DFT results

With mBEEF, we obtain for Hf4AgIn3 (I4/mmm) (remark: doubtful: it includes the strain energy of another functional's geometry) a formation enthalpy of -0.21 eV atom⁻¹. Calculations on V5Te2 (I4/mmm) with r2SCAN+D3(BJ) yield a formation enthalpy of -0.14 eV atom⁻¹. With RPA@r2SCAN, we obtain for HfTi5Ge4 (P4/m) a formation enthalpy of -0.65 eV atom⁻¹. With r²SCAN, we obtain for LaIrAg (Imma) a formation enthalpy of -0.40 eV atom⁻¹. With r²SCAN, we obtain for TaNb2Mo3 (P2/m) a formation enthalpy of -0.09 eV atom⁻¹. Calculations on Fe4CoZn5 (P4/mmm) with SevenNet-l3i5 (machine-learned potential) yield a formation enthalpy of -0.04 eV atom⁻¹. With r²SCAN, we obtain for BaAl2TiO6 (I-42m) a formation enthalpy of -3.01 eV atom⁻¹. Calculations on Zr3Rh (Pm-3n) with HSE (remark: doubtful: it includes the strain energy of another functional's geometry) yield a formation enthalpy of -0.36 eV atom⁻¹.